## Ag$_{5}$SnPbO$_{6}$ (P312)
DFT (LDA) results
density of states N(E) averaged over approximately E$_{F}$ ± 0.4 eV: 0.126 states/eV per atom

## (100)-oriented SnGeO$_{4}$ surface (P-42$_{1}$m), d$_{slab}$ = 9.2 Å
CHGNet 0.3.0+D3(BJ) (machine-learned potential) results
surface formation energy: 1.10 J/m^2

## In$_{2}$GaAs$_{3}$ (P3m1), neutral antisite gallium on the indium sublattice (site 2 of 2), 24 atoms per supercell, pure elements as reference
DFT-PBEsol results
energy of formation: -0.21 eV

## Si$_{7}$P (Amm2), middle pair
PET-OMAD-S (machine-learned potential) results
E(pair) − E(isolated defects): 0.273 eV

## Ge$_{5}$C (I-4m2), neutral hydrogen interstitial, 30 atoms per supercell
DFT-PBEsol results
largest atomic shift in the host crystal: 0.564 Å

## NbW$_{2}$Mo$_{2}$ (C2/m)
MACE-MPA-0 (machine-learned potential) results
remark: without LO-TO splitting
highest phonon wavenumber at q = 0 (without LO–TO splitting): 245 cm-1

## (110)-oriented ScAlN$_{2}$ surface (P4/mmm), d$_{slab}$ = 10.7 Å
PET-OMAD-S (machine-learned potential) results
surface formation energy: 1.15 J/m^2

## gallium phosphide, neutral missing phosphorus atom, 32-atom supercell, P-rich conditions
DFT (r2SCAN) results
energy of formation: 4.13 eV